Computed values

1. NaFeGa4O8(100) slab (Pm): r²SCAN+U (remark: may be polar) surface energy σ 1.4 J m⁻²
2. Sr6Ge (P-31m): DFT (r2SCAN) (remark: the magnetic order is undecided) site magnetic moment (max.) 0.20 μB, μ0M 0.06 T, abs(P(EF)) 46 %
3. PbW2O6 (C2/c), no spin: DFT (r2SCAN) atomic volume 13 A^3/atom
4. TeO2F2 (I41md): DFT (r2SCAN) shear modulus G 33 GPa, Young modulus 88 GPa
5. ordered Ga1.5Al0.5O3(010) slab (P-1): DFT (r2SCAN) surface energy σ 0.8 J m⁻²
6. LaYO3 (Cm), (401) surface: DFT (r2SCAN) surface energy σ 1.0 J m⁻²
7. Tl2Sb4S (P-3m1): r²SCAN+rVV10 magnetization M 0.0 μ_B/atom
8. NbCo2As3 (P-6m2), no spin: r²SCAN+rVV10 mass density 8.18 g cm⁻³, cohesive energy (E_coh) 4.72 eV per atom, density of states at the Fermi level 0.422 per eV per atom
9. MnFe3Al8 (P4_2/mnm): DFT (r2SCAN) heat of formation -0.2 eV per atom
10. YGaO2 (R-3m): DFT (r2SCAN) magnetization M 0.0 μ_B/atom
11. Tc4Os3Al (P4/mmm): DFT (r2SCAN) atomic volume 14 A^3/atom
12. CsTlFe2O4 (P1): r²SCAN+rVV10 magnetization allowing for noncollinear spins 0.00 T, net magnetization per magnetic atom after relaxation of the spin directions 0.00 μB